Calculated properties

Q: What does MS1 give for a (100) slab of CrBO4 (I-4) (4.6 Å thick film)?
A: The net moment is 0.17 μB/atom.

Task: estimate the HSE06 result for a (100) film of YMnFeGe2 (about 8 Å thick, with Re for the outermost Mn).
Answer: net moment 0.85 μB/atom

Q: What does HSE06 give for PtCo5Fe3 (Imm2)?
A: The net moment is 2.11 μB/atom.

Q: What does BEEF-vdW give for Ga4Ag2VZr (P4mm)?
A: The net moment is 0.19 μB/atom.

Task: estimate the BEEF-vdW result for a (110) slab of CoIrSc2 (Fm-3m) (4.4 Å thick film).
Answer: net moment 0.00 μB/atom

Task: estimate the r2SCAN result for a (110) slab of CoFe7 (Fmmm) (4.0 Å thick film).
Answer: net moment 2.80 μB/atom

Task: estimate the HSE12s result for a (11-20) slab of Pt3Co (R-3m) (5.4 Å thick film).
Answer: net moment 0.95 μB/atom

Task: estimate the PBEsol result for the (11-20) surface of RuTlF6 (R-3m) (7.7 Å film).
Answer: net moment 0.38 μB/atom

Task: estimate the HSE06 result for NiIn2Co5 (Cm).
Answer: net moment 1.32 μB/atom

Q: What does rev-vdW-DF2 give for Mn3LiNaTe4 (Cm)?
A: The net moment is 1.60 μB/atom.

Task: estimate the HSE06 result for HoTlSe2 (R-3m).
Answer: net moment 1.00 μB/atom

Task: estimate the PBEsol+SOC result for NiCo4Ru3Fe2 (Pm).
Answer: net moment 0.99 μB/atom

Task: estimate the HSE06 result for Ti2UO6 (C2/m).
Answer: net moment 0.22 μB/atom

Q: What does r2SCAN give for a (11-20) slab of NiPtF2 (R-3m) (4.2 Å thick film) (remark: doubtful)?
A: The net moment is 0.57 μB/atom.

Task: estimate the LDA result for TaFeTe3 (P21/m).
Answer: net moment 0.35 μB/atom

Task: estimate the HSE06 result for LiIrF6 (R-3).
Answer: net moment 0.25 μB/atom